Crystal, Space group, Functional, Result
SnCd2F6, Cmmm, DFT (PBE), average volume per atom 14.8 Å3/atom
MgCd7S6Se2, P3m1, DFT (r2SCAN), effective mass of electrons 0.15 mₑ